Calculated properties

crystal  space group  system  functional  remark  result
Sn2SiGe2  #160  -  vdW-DF3-opt1  -  N(E) within ~0.2 eV of E_F 0.094 states/eV per atom
NbW4Mo  #12  -  v2-sregTM  -  N(E) within ~0.2 eV of E_F 0.394 states/eV per atom
TiCuSi2  #129  -  MS-B86bl  -  N(E) within ~0.2 eV of E_F 0.478 states/eV per atom
Ba2MnO3  Immm  on the lattice of Sr2MnO3  PBEsol+U  -  N(E) within ~0.2 eV of E_F 0.129 states/eV per atom; electron spin polarization in an energy window around E_F -5.16 %; maximum local spin moment 3.647 Bohr magnetons
Ti2TaWC4  #10  -  PBEsol  -  N(E) within ~0.2 eV of E_F 0.341 states/eV per atom; G_H 221.6 GPa; Young's modulus (Voigt–Reuss–Hill average) 538.7 GPa; Poisson's ratio (Voigt–Reuss–Hill average) 0.215; isotropic aggregate V_P 7.690 km/s; S-wave velocity of the polycrystalline material 4.632 km/s
Zr2BiSb  R3m  -2.25% uniaxial strain along [0001], other dimensions held  r²SCAN-L  -  N(E) within ~0.2 eV of E_F 0.308 states/eV per atom; average Fermi velocity 2.808 10⁵ m/s
MgYAu4  #216  -  BEEF-vdW  -  N(E) within ~0.2 eV of E_F 0.584 states/eV per atom; G_H 26.10 GPa; Young's modulus (Voigt–Reuss–Hill average) 71.59 GPa; stiffness matrix element C11 116.2 GPa; stiffness matrix element C12 81.03 GPa; stiffness matrix element C44 33.99 GPa
Mg3Zr  P-6m2  -  PBEsol  -  N(E) within ~0.2 eV of E_F 0.582 states/eV per atom; average Fermi velocity 4.561 10⁵ m/s; ħω_p (directional average) 4.715 eV; intraband plasma energy for polarisation parallel to the basal plane 4.996 eV; c-axis unscreened plasma energy 4.095 eV; ρ × λ (directional average) 13.60 10⁻¹⁶ Ω m²
Y2Cu2GeSn  P-6m2  on the lattice of La2Cu2GeSn  PBEsol+SOC  -  N(E) within ~0.2 eV of E_F 0.473 states/eV per atom
Hf2Ru6B  Fm-3m  -  PBEsol  -  N(E) within ~0.2 eV of E_F 1.204 states/eV per atom; G_H 106.6 GPa; Young's modulus (Voigt–Reuss–Hill average) 282.0 GPa; stiffness matrix element C11 375.1 GPa; stiffness matrix element C12 209.0 GPa; stiffness matrix element C44 126.0 GPa
CoCuIn3  #156  (11-20) plane strained biaxially by +2%  PBEsol  -  N(E) within ~0.2 eV of E_F 0.387 states/eV per atom; ħω_p (directional average) 4.223 eV; ρ × λ (directional average) 16.59 10⁻¹⁶ Ω m²; E_strained − E_unstrained 7.424 meV per atom; mean in-plane normal stress in the tension-positive convention 3.206 GPa
ScInGaAl  #47  -  HSE06  -  N(E) within ~0.2 eV of E_F 0.379 states/eV per atom; G_H 40.62 GPa; Young's modulus (Voigt–Reuss–Hill average) 103.5 GPa; Poisson's ratio (Voigt–Reuss–Hill average) 0.274; isotropic aggregate V_P 4.820 km/s; S-wave velocity of the polycrystalline material 2.689 km/s
Sr2Au  I4/mmm  -  r²SCAN  doubtful  N(E) within ~0.2 eV of E_F 0.767 states/eV per atom
Sc4NiCu3  P4/mmm  -  WC+SOC  -  N(E) within ~0.2 eV of E_F 0.753 states/eV per atom
Ti4C2GeCd  #187  -  WC  -  N(E) within ~0.2 eV of E_F 0.451 states/eV per atom
Si3C  #31  (100) plane strained biaxially by -1%  GFN1-xTB (tight binding)  -  N(E) within ~0.2 eV of E_F 0.038 states/eV per atom; E_strained − E_unstrained 2.572 meV per atom; mean in-plane normal stress in the tension-positive convention -2.692 GPa
Y2NiZnC  #123  -  optB86b-vdW  -  N(E) within ~0.2 eV of E_F 0.821 states/eV per atom
Sr4ZnIn  #123  -  HSE12s  -  N(E) within ~0.2 eV of E_F 0.733 states/eV per atom
V2WTa2  R-3m  -  r²SCAN  -  N(E) within ~0.2 eV of E_F 1.267 states/eV per atom; ħω_p (directional average) 6.975 eV; intraband plasma energy for polarisation parallel to the basal plane 7.055 eV; c-axis unscreened plasma energy 6.813 eV; ρ × λ (directional average) 5.223 10⁻¹⁶ Ω m²; ab-plane ρ × λ 5.056 10⁻¹⁶ Ω m²
La2Fe2Al2C  #12  -  LDA  -  N(E) within ~0.2 eV of E_F 0.715 states/eV per atom
Sc2MgZn  P4/mmm  on the lattice of Sc2AgZn  PBEsol  -  N(E) within ~0.2 eV of E_F 1.087 states/eV per atom; average Fermi velocity 2.138 10⁵ m/s; ħω_p (directional average) 3.444 eV; intraband plasma energy for polarisation parallel to the basal plane 3.486 eV; c-axis unscreened plasma energy 3.358 eV; ρ × λ (directional average) 11.64 10⁻¹⁶ Ω m²
Ti4TaAg3Al2  P4mm  -  HSE06  -  N(E) within ~0.2 eV of E_F 0.770 states/eV per atom
Ta3Pd2  I4/mmm  +1% biaxial strain in the (001) plane  HSE06  -  N(E) within ~0.2 eV of E_F 0.539 states/eV per atom; mean in-plane normal stress in the tension-positive convention 2.925 GPa
Cu2AgZn  #123  in the Pd2AgZn lattice  WC  -  N(E) within ~0.2 eV of E_F 0.312 states/eV per atom; average Fermi velocity 9.738 10⁵ m/s